BaRu2Ge2 (Fddd), structure optimized with r2SCAN, axes chosen so that c > b > a | HSE06 + Boltzmann transport with a constant mean free path (remark: not checked against measurements) | transverse orbital magnetoresistance Δρ/ρ (averaged over three axes, with field times mean free path at 100 T nm): 3.5 % | transverse orbital magnetoresistance Δρ/ρ (averaged over three axes, with field times mean free path at 1000 T nm): 110 % | longitudinal orbital magnetoresistance Δρ/ρ (averaged over three axes, with field times mean free path at 100 T nm): 1.8 % | longitudinal orbital magnetoresistance Δρ/ρ (averaged over three axes, with field times mean free path at 1000 T nm): 34 %
Mo (Im-3m), pair of substitutional aluminum (replacing molybdenum) and interstitial carbon atoms, 108-atom host supercell | PBEsol on rescaled r²SCAN geometries (remark: not checked against measurements; the interaction reaches far, so further shells and periodic images may matter) | binding energy (of the most stable configuration found, positive if they attract): 0.405 eV
Si, substitutional rhodium, charge 0, spin 1/2, about C3v symmetry, nucleus: Si with 1 Rh at 2.30 Å and 3 Si at 2.35 to 2.39 Å, 3.9 Å from the atom with the most spin, mean of 3 alike | HSE06 (remark: sensitive to the k-mesh) | net spin on the atom (in its Voronoi cell): 0.041 electrons | net p spin on the atom (in its PAW sphere): 0.004 electrons | net d spin on the atom (in its PAW sphere): 0.005 electrons
O3 adsorbed on Si0.5Ge0.5(100)-(2×1), with one Cl on each dimer atom, coverage 0.82 per nm², reacted: split into 2 × O (on Si) and O (on Ge and Si), 2 O-O bonds opened | RPBE-D3//r²SCAN+rVV10 (remark: not checked against measurements; one random arrangement of the alloy; other products may be lower) | reactive adsorption energy from the gas (negative if exothermic): -10.46 eV